First-principles data

| Formula | Space group | Case | Functional | Remark | Result |
|---|---|---|---|---|---|
| LaMg2Cu | Cmcm | - | r2SCAN | metallic, and in good metals electrons carry most of the heat | K/G 1.78; P-wave velocity V_P 4.37 km s⁻¹; speed of sound (transverse waves) 2.48 km s⁻¹; average sound speed v_avg 2.76 km s⁻¹; Debye characteristic temperature 287 K; minimum lattice contribution to the thermal conductivity 0.63 W/m-K |
| Ag3Au4Zn2 | C2/m | - | r2SCAN | - | mean imaginary part of the interband dielectric function from 800 to 2500 nm 36 |
| LaCo2GaN | Cmcm | - | r2SCAN | - | G 63.7 GPa; elastic modulus 163 GPa; negative ratio of transverse to axial strain 0.28; crystal density 7.57 g cm⁻³; hydrostatic bulk modulus 120 GPa; elastic anisotropy (universal index) 0.32 |
| Y3Ga2Al3 | Cmcm | - | r2SCAN | - | average Bader volume of Y 17.5 Å³; average Bader volume of Ga 28.7 Å³; average Bader volume of Al 20.8 Å³ |
| C4H14F4N2Si | P21/c | - | r²SCAN+rVV10 | - | N-site V_zz -4.27 ×10²¹ V/m²; EFG asymmetry (N) 0.54; abs(C_Q) for N 2.11 MHz; highest ν_NQR(N) 1.87 MHz; Si-site V_zz 0.141 ×10²¹ V/m²; EFG asymmetry (Si) 0.75 |
| Mg4Rh2GaSi | P-6m2 | - | r2SCAN | - | ρλ along the worst axis 42.3 ×10⁻¹⁶ Ω m² |
| CdZr4(PO4)6 | R-3 | - | r2SCAN | - | C15 -0.3 GPa |
| LaMgGa3 | I-4m2 | - | r2SCAN | - | unscreened plasma frequency 3.70 eV; RMS Fermi velocity 4.74 ×10⁵ m/s; electrical resistivity times electron MFP 18.7 ×10⁻¹⁶ Ω m²; lowest Drude plasma frequency 3.38 eV; maximum plasma frequency 4.27 eV; ρλ product along the best axis 13.7 ×10⁻¹⁶ Ω m² |
| MgIrCuSn | F-43m | - | r2SCAN | - | bare intraband plasma frequency ħω_p 6.80 eV; lowest plasmon excitation energy 17.41 eV; total solar absorptance of an opaque surface 36 %; T_lum (film thickness 10 nm) 39 %; mean imaginary part of the interband dielectric function from 800 to 2500 nm 19 |
| Ca6PoSe5 | C2/m | - | r²SCAN+rVV10 | - | effective electron mass at 6° to the [10−1] direction 0.39 m₀; effective electron mass at 6° to the [101] direction 0.40 m₀; m_e* along b 0.41 m₀ |
| NaCu3Ru4O12 | Im-3 | - | r²SCAN+U | - | m(Cu) -0.54 Bohr magnetons; m(Ru) 1.12 Bohr magnetons; m(O) 0.13 Bohr magnetons |
| V2Co3Pt4 | C2/m | - | r2SCAN | - | average Bader charge of V 1.30 e; average Bader charge of Co 0.26 e; average Bader charge of Pt -0.84 e |
| La3Mg4Rh4 | Immm | - | r2SCAN | - | C_abs/V of a small sphere in water (400–700 nm) 16 μm²/μm³; C_abs/V of a small sphere in water (700–1350 nm) 4.9 μm²/μm³ |
| Ca3LaNi2 | C2/m | - | r²SCAN+rVV10 | - | d ln M/d ln V 0.02; hydrostatic bulk modulus 27.6 GPa |
| C6H12N2O2S | P-1 | - | r²SCAN+rVV10 | - | C11 24.2 GPa; C12 6.7 GPa; C13 9.8 GPa; C22 33.0 GPa; C23 6.3 GPa; C33 23.1 GPa |
| KNpO2(NO3)3 | C2/c | - | r²SCAN shifted to the HSE06 gap | - | index of refraction at 29° to the a-axis for a wavelength of 589 nm 1.57; refractive index (589 nm, 55° from c) 1.72; refractive index at 589 nm for light polarized along b 1.74 |
| Sc2O | P-3m1 | - | r2SCAN | - | V/N 15.4 Å^3/atom |
| Ba5YO6 | C2/m | - | r2SCAN | - | incompressibility 82 GPa |
| MnP-type ZrTe | - | - | r2SCAN | - | Zr-site V_zz -1.45 ×10²¹ V/m²; EFG asymmetry (Zr) 0.56; abs(C_Q) for Zr 6.18 MHz; highest ν_NQR(Zr) 1.76 MHz; Te-site V_zz 3.41 ×10²¹ V/m²; EFG asymmetry (Te) 0.23 |
| CaYMg2 | P4/mmm | - | r2SCAN | - | CIELAB lightness 76; a* (CIELAB colour) 1; b* -2; C* (CIELAB color) 2 |
| Nb5GaAs2 | I4/mcm | - | r2SCAN | - | number of 4d electrons per niobium atom in filled states 4.3; normalized first moment of the occupied Nb 4d projected density of states about E_F -2.50 eV; number of 4s electrons per gallium atom in filled states 1.0; normalized first moment of the occupied Ga 4s projected density of states about E_F -7.60 eV; number of 4p electrons per gallium atom in filled states 2.3; normalized first moment of the occupied Ga 4p projected density of states about E_F -3.46 eV |
| Cd2MnNbO6 | C2/m | - | HSE06 | - | largest magnitude of the magnetisation integrated over one Mn-centred atomic sphere 3.33 Bohr magnetons |
| TlH4Cl | C2/m | - | r²SCAN+rVV10 | - | average Bader charge of Tl 0.76 e; average Bader charge of H -0.01 e; average Bader charge of Cl -0.73 e |
| Ta6CrRu | I4/mmm | 99Ru Mössbauer effect | r2SCAN | - | Ru isomer shift relative to Ru metal 0.12 mm/s; Mössbauer quadrupole coupling of ruthenium -0.05 mm/s; Ru-site V_zz -0.71 ×10²¹ V/m²; EFG asymmetry (Ru) 0.00 |